First-principles data

Task: estimate the GGA-PBE result for ordered Bi$_{2}$Se$_{0.75}$S$_{0.25}$ (P3m1) (uniaxial [0001] strain of +0.8%).
Answer: electronic DOS in a window of about ±0.4 eV centered on the Fermi energy 0.432 states/eV per atom and longitudinal stress in uniaxial tension (+) or compression (−) 0.322 GPa

Q: What does SCAN give for Ru$_{2}$IrNiSi$_{8}$ (P2/m)?
A: The electronic DOS in a window of about ±0.4 eV centered on the Fermi energy is 0.401 states/eV per atom.

Q: What does GGA-PBEsol give for Li$_{4}$MnCo$_{3}$O$_{8}$ (R-3m) (-1% (0001) biaxial strain) (remark: doubtful)?
A: The electronic DOS in a window of about ±0.4 eV centered on the Fermi energy is 0.293 states/eV per atom.

Task: estimate the r²SCAN result for PbGe$_{5}$C$_{2}$ (P3m1).
Answer: electronic DOS in a window of about ±0.4 eV centered on the Fermi energy 0.172 states/eV per atom

Task: estimate the GGA-PBEsol result for Be4HfTi3Si4 (P2/m) (+3% shear strain between [010] and [001]).
Answer: electronic DOS in a window of about ±0.4 eV centered on the Fermi energy 0.276 states/eV per atom, strain energy E$_{s}$ 4.784 meV/atom and shear stress σ$_{s}$ 3.992 GPa

Q: What does GGA-PBE give for WNb$_{2}$Mo$_{3}$Co$_{7}$ (R3m)?
A: The electronic DOS in a window of about ±0.4 eV centered on the Fermi energy is 1.181 states/eV per atom, the spin polarization P close to the Fermi level is -6.67 % and the maximum local spin moment is 1.036 μ_B.

Q: What does rVV10 give for WTi$_{3}$Se$_{5}$Te$_{3}$ (P3m1) (external pressure of 0.5 GPa)?
A: The electronic DOS in a window of about ±0.4 eV centered on the Fermi energy is 0.565 states/eV per atom.

Q: What does LAK give for RuIr2NbO8 (Cmm2)?
A: The electronic DOS in a window of about ±0.4 eV centered on the Fermi energy is 0.397 states/eV per atom.

Q: What does r²SCAN give for Hf$_{3}$CN$_{2}$ (C2/m) (-2% (001) biaxial strain)?
A: The electronic DOS in a window of about ±0.4 eV centered on the Fermi energy is 0.235 states/eV per atom, the strain energy E$_{s}$ is 20.43 meV/atom and the mean in-plane normal stress in the tension-positive convention is -14.22 GPa.

Q: What does r²SCAN give for Hf$_{6}$C$_{5}$ (C2/m)?
A: The electronic DOS in a window of about ±0.4 eV centered on the Fermi energy is 0.211 states/eV per atom.

Task: estimate the GGA-PBEsol result for Li$_{2}$MnTa$_{3}$O$_{8}$ (R3m).
Answer: electronic DOS in a window of about ±0.4 eV centered on the Fermi energy 0.289 states/eV per atom, spin polarization P close to the Fermi level 5.49 % and maximum local spin moment 4.123 μ_B

Task: estimate the DFT-LDA result for NbMo$_{2}$HfS$_{8}$ (P-6m2).
Answer: electronic DOS in a window of about ±0.4 eV centered on the Fermi energy 0.276 states/eV per atom

Task: estimate the LDA (VWN) result for CdS (P-6m2).
Answer: electronic DOS in a window of about ±0.4 eV centered on the Fermi energy 0.241 states/eV per atom

Q: What does GGA-PBE give for NbWO$_{4}$ (Pmn2$_{1}$) (+3.6% biaxial (001) strain at constant perpendicular cell length)?
A: The electronic DOS in a window of about ±0.4 eV centered on the Fermi energy is 0.488 states/eV per atom, the strain energy E$_{s}$ is 46.60 meV/atom and the mean in-plane normal stress in the tension-positive convention is 16.84 GPa.

Q: What does r²SCAN+D4 give for Na9Ga4 (Cmcm) (-4.5% biaxial strain in the (001) plane)?
A: The electronic DOS in a window of about ±0.4 eV centered on the Fermi energy is 0.426 states/eV per atom.

Q: What does LAK give for Si$_{6}$C$_{4}$SnGe (P1) (+1% (001) biaxial strain)?
A: The electronic DOS in a window of about ±0.4 eV centered on the Fermi energy is 0.195 states/eV per atom.

Q: What does r²SCAN give for La$_{2}$YTi$_{3}$O$_{9}$ (P4/mmm) (at the lattice parameters of La$_{2}$YAl$_{3}$O$_{9}$)?
A: The electronic DOS in a window of about ±0.4 eV centered on the Fermi energy is 0.328 states/eV per atom.

Task: estimate the GGA-PBEsol result for HfW$_{3}$Mo$_{2}$N$_{6}$ (P-3m1) (-1% (0001) biaxial strain).
Answer: electronic DOS in a window of about ±0.4 eV centered on the Fermi energy 0.388 states/eV per atom, strain energy E$_{s}$ 4.948 meV/atom and mean in-plane normal stress in the tension-positive convention -7.200 GPa

Task: estimate the r²SCAN result for Ta$_{5}$W$_{2}$C$_{7}$ (R-3m) (uniaxial [1-100] strain of +2%).
Answer: electronic DOS in a window of about ±0.4 eV centered on the Fermi energy 0.346 states/eV per atom, strain energy E$_{s}$ 5.966 meV/atom and longitudinal stress in uniaxial tension (+) or compression (−) 8.776 GPa

Q: What does GGA-PBEsol give for ordered PdSe$_{0.75}$S$_{1.25}$ (R3) (-0.8% (0001) biaxial strain)?
A: The electronic DOS in a window of about ±0.4 eV centered on the Fermi energy is 0.579 states/eV per atom, the strain energy E$_{s}$ is 1.034 meV/atom and the mean in-plane normal stress in the tension-positive convention is -1.069 GPa.

Q: What does GGA-PBE give for TiRuO4 (Pmn21) (-2.25% uniaxial strain along [001], other dimensions held) (remark: doubtful)?
A: The electronic DOS in a window of about ±0.4 eV centered on the Fermi energy is 0.417 states/eV per atom.

Task: estimate the GGA-PBEsol result for ordered Zr$_{0.125}$Ti$_{0.875}$N (P2/m) (+3.6% axial strain along [001] at fixed cross-section).
Answer: electronic DOS in a window of about ±0.4 eV centered on the Fermi energy 0.416 states/eV per atom, strain energy E$_{s}$ 18.99 meV/atom and longitudinal stress in uniaxial tension (+) or compression (−) 17.34 GPa

Task: estimate the DFT-LDA result for Tl-2201 (Tl$_{2}$Ba$_{2}$CuO$_{6}$) (I4/mmm) (remark: doubtful).
Answer: electronic DOS in a window of about ±0.4 eV centered on the Fermi energy 0.137 states/eV per atom

Task: estimate the rSCAN result for MgCd$_{3}$Cu$_{2}$O$_{6}$ (P3m1) (-0.8% (0001) biaxial strain).
Answer: electronic DOS in a window of about ±0.4 eV centered on the Fermi energy 0.284 states/eV per atom